Computed values

With r2SCAN meta-GGA, we obtain for decohesion at a (111) layer of lithium atoms substituting for copper in Cu (space group Fm-3m) (Li at the cleaved surface after relaxation, Li areal density 4.52 nm⁻², i.e. 1 per 4 in-plane primitive cells, uncharged cell, interlayer spacing 2.06 Å at the cut) a work function (of the face with Li) of 3.92 eV.
Calculations on the reaction tBuCOOH → C5H9O2* + H* (by C-H scission; tBuCOOH = pivalic acid) on clean molybdenum (110) surface (A = 1.12 nm² per cell) with r2SCAN+rVV10 (remark: this method missed its lab check on barriers) yield an activation barrier (from the adsorbed state) of 0.96 eV and a transition-state energy (relative to the separated reactants) of -1.21 eV.
Calculations on the reaction O(surface) + 2 HF(g) → 2 F(surface) + H2O(g) on fluorinated HfO₂(-111) (monoclinic, rearranged, with F) following O → 2 F substitution at 0.8 sites/nm² (surface area of 1.31 nm² per cell) with r2SCAN+rVV10 (remark: not checked against measurements; a rebuilt layer, which a real surface needn't reach) yield a mean reaction energy (from zero up to this coverage) of -1.31 eV.
With RPBE//rev-vdW-DF2, we obtain for the reaction cyclo[C(CH3)(O)CHCHCHCH]* → (MeCp)* + O* on Rh(211) (remark: not checked against measurements) a reaction energy (each species adsorbed separately) of -1.12 eV.
With rev-vdW-DF2, we obtain for the reaction Co(acac)2* → Co(CH3C(O)CHC(CH2)O)(acac)* + H* on Al/Co-terminated CoAl(110) (acac: acetylacetonate) (remark: this method puts whole depositions too far uphill; the program warned about an electronic state) a reaction energy (each species adsorbed separately) of -0.65 eV.
Calculations on the reaction Mo(CO)6 → Mo(CO)5* + CO* at a full inhibitor layer of pyrrole (bound by pyrrole → C4H4N* + ½ H2; 4.7 per nm²), less one molecule per cell, on bare W(110) (1.48 nm² cell, gas at 10 Pa) with transition-state theory on rev-vdW-DF2//r2SCAN+rVV10 (remark: not checked against measurements; from a constrained structure, not a true saddle; the product can fall back, so it assumes a further step that takes 1 s; with estimated vibrations) yield a log10 of the net rate per site in s⁻¹, ignoring competing reactions (150 °C) of 0.1, a log10 of the net rate per site in s⁻¹, ignoring competing reactions (250 °C) of -1.3 and a log10 of the net rate per site in s⁻¹, ignoring competing reactions (350 °C) of -3.5.
With ωB97M-V/SMD//B3LYP-D4, we obtain for the acid hydrolysis of the Si–Cl bond in SiH(SiH₃)₂–Cl (a cluster model of halogen-etched silicon) by H₃O⁺ in aqueous solution (adduct-free direct pathway, 1 M etchant, 3 added explicit waters) (remark: this method missed its lab check; probably too high, as the hydronium must stay beside the bond) a Gibbs energy barrier at 25 °C (largest rise from the reactants or any minimum reached first) of 99.3 kJ/mol, a log10 of the Eyring rate per bond in s⁻¹ (25 °C, 1 mol/L of etchant) of -4.6 and a log10 of the second-order Eyring rate constant per bond in L mol⁻¹ s⁻¹ (25 °C, dilute limit) of -4.6.
With ωB97M-V without VV10//ωB97X-D3(BJ), we obtain for gaseous WF4(NH2) (name: amidotetrafluorotungsten) a dipole moment of 2.57 D.
With ωB97M-V without VV10//ωB97X-D3(BJ), we obtain for gaseous Co2(CO)8 (name: dicobalt octacarbonyl) (remark: not checked against measurements) a mean static electronic polarizability of 26.2 Å³.
With HSE06 hybrid DFT, we obtain for the zinc interstitial (Znᵢ) in tetragonal BaTiO₃ (remark: the perfect host is probably unstable at 0 K) a distance from the Zn atom to its nearest neighbour, O (charge +2) of 1.95 Å.
With HSE06 ΔSCF on r2SCAN+rVV10 geometries, we obtain for an N atom (in F4H3MoN2; bonded to 2 H and N; donating an H bond to F) of the adsorbed product of the step N-MoF5* + N2H4 → N-MoF4(NHNH2)* + HF (earlier: MoF6 binds at N-H and loses F as HF) on (0001)-oriented β-Si₃N₄ with surface concentrations of 6.0 × 10¹⁴ NH₂/cm² and 6.0 × 10¹⁴ NH/cm² (surface concentration Γ = 0.67 nm⁻²) (remark: its lab check passed, but had no case like this; the product may have lower forms) a core-level N 1s binding energy (from the vacuum level of the adsorbate-free surface, calibrated to one measured line) of 403.60 eV and a core-level N 1s binding-energy shift (relative to the substrate's own line) of 3.17 eV.
With B2GP-PLYP-D3(BJ)//ωB97X-D3(BJ), we obtain for the gas-phase dissociation Zr(MeCp)2Me → Zr(MeCp)Me + MeCp (remark: not checked against measurements) a bond dissociation energy at 0 K of 4.88 eV.
Calculations on oxygen vacancy (V_O) close to the interface between amorphous Al₂O₃ and amorphous InGaZnO₄ (1.6 Å into the amorphous InGaZnO4 from interface 2, total charge +2, reaction: H in the O vacancy + H on a nearby anion → the vacancy + H2) with HSE06 hybrid DFT (remark: one path at one site in one model; the reactants have a lower arrangement; not checked against measurements) yield a forward barrier of 1.27 eV.
Calculations on the reaction (CH3)3CN* → CH3C(CH2)(CH3)N* + H* on Si-terminated Mo5Si3(110) with harmonic transition-state theory on r2SCAN+rVV10//rev-vdW-DF2 (remark: the same calculation in rev-vdW-DF2 missed its lab check on barriers; the barrier may be too low, as DFT didn't follow the whole path) yield a log10 of the forward rate constant in s⁻¹ (200 °C) of -4.8, a log10 of the forward rate constant in s⁻¹ (300 °C) of -1.9, a log10 of the forward rate constant in s⁻¹ (400 °C) of 0.2 and a log10 of the backward rate constant in s⁻¹ (300 °C, per site at unit coverages) of -2.0.
With harmonic transition-state theory on r2SCAN+rVV10//rev-vdW-DF2, we obtain for the reaction TiBr* → Ti* + Br* on Al-terminated Al3Ti(110) (remark: the same calculation in rev-vdW-DF2 missed its lab check on barriers; the saddle has no imaginary mode on a rigid slab; the program warned about an electronic state) a log10 of the backward rate constant in s⁻¹ (300 °C, per site at unit coverages) of 9.9.
Calculations on an O atom (bonded to 3 In at 2.12 to 2.13 Å) in a-In₂O₃ (defect-free quenched configuration #4) with HSE06 on r2SCAN geometries (remark: such values missed their lab check; a learned potential made the glass) yield a quadrupole coupling C_Q of ¹⁷O of 2.70 MHz.
Calculations on a rhenium-on-zirconium substitution (Re(Zr)) in monoclinic ZrO₂ (space group P2₁/c) (net magnetization 2 μB (q = -1), 1 μB (q = -2), metastable geometry for q = -2) with HSE06 + one-dimensional multiphonon theory (remark: one charge is never the lowest (negative U); the carrier changes its orbital on the way; from an extrapolated curve; such values missed their lab check badly, and real capture can be far faster) yield a direct multiphonon capture cross-section at 300 K (electron capture at charge -1) of 4.1e-19 cm², a direct multiphonon capture cross-section at 150 K (electron capture at charge -1) of 4e-22 cm², a direct multiphonon capture cross-section at 450 K (electron capture at charge -1) of 6.8e-18 cm², a direct multiphonon capture coefficient at 300 K (electron capture at charge -1) of 2.8e-12 cm³/s and an activation energy of the capture cross-section near 300 K (electron capture at charge -1) of 0.21 eV.
With rev-vdW-DF2, we obtain for the dissociation step MoO(HCl)N(ad) → MoON(ad) + HCl(ad) on β-Mo₂N(001) with mixed Mo/N termination (remark: this method missed its lab check) an activation barrier from the adsorbed reactant of 0.54 eV.
Calculations on the reaction O-H* + AlMe2(OiPr) → O-AlMe(OiPr)* + CH4 (AlMe2(OiPr) = isopropoxodimethylaluminium) at a full inhibitor layer of (dimethylamino)trimethylsilane (bound by SiMe3(NMe2) + H* → SiC3H9* + C2H7N; 2.8 per nm²), less one molecule per cell, on amorphous SiO2 with 4.1 OH per nm² (1.45 nm² cell) with optB88-vdW//r2SCAN+rVV10 (remark: not checked against measurements; an unconfirmed saddle; one patch of a glass that a learned potential made; the slab has a lower form) yield a transition-state energy (relative to the separated reactants) of -0.53 eV, an activation barrier (from the adsorbed state) of 0.66 eV and a shift of the transition-state energy by the inhibitor (inhibited less uninhibited surface, each at its best site) of 0.62 eV.
Calculations on the vapor-phase conversion of Al(CH₃)₃ and CH₃ into Al(CH₂)(CH₃)₂ and CH₄ by an abstraction mechanism with ωB97X-D3(BJ) yield an activation entropy at 298 K and 1 bar (from separated reactants, doublet path) of -118.9 J/(mol K) and a zero-point contribution to the activation enthalpy (from separated reactants, doublet path) of -1.2 kJ/mol.
With ωB97X-D3(BJ), we obtain for gaseous Ru(C2H4)⁺ (quartet, cation of: (ethylene)ruthenium) a zero-point energy of 1.452 eV, a lowest harmonic wavenumber of 324 cm-1 and a highest harmonic wavenumber of 3239 cm-1.
With HSE06 on r2SCAN geometries, we obtain for an O atom (bonded to 1 In, 1 Ga and 1 Zn; 2.98 Å from the defect) at an O vacancy holding one H (charge +1; as H on metal; the missing O was bonded to 1 In, 1 Ga and 1 Zn; nearest metals Ga at 1.9 Å, Zn at 2.3 Å, In at 2.6 Å, Zn at 3.0 Å and In at 3.5 Å) in amorphous indium gallium zinc oxide with an atomic ratio of In:Ga:Zn = 4:2:3 (remark: such values missed their lab check; a learned potential made the glass) a quadrupole coupling C_Q of ¹⁷O of 4.49 MHz.
Calculations on P21/c-phase Hf₀.₅Zr₀.₅O₂ with an uncompensated oxygen-vacancy concentration of 1.56% of oxygen sites (stress-free, Hf₁₆Zr₁₆O₆₃ SQS supercell, one configuration) with HSE06 on r2SCAN+rVV10 geometries (remark: not checked against measurements) yield an energy relative to the polar Pca21 phase of -59.3 meV per formula unit.
With r2SCAN+rVV10, we obtain for the reaction SiH4 → SiH3* + H* on buckled-dimer p(2×2) phase of the clean Si₀.₅Ge₀.₅ (100) face (A = 1.22 nm² per cell) (remark: one random arrangement of the alloy) a length of the new Si-Ge bond in the product of 2.37 Å and a length of the new H-Si bond in the product of 1.49 Å.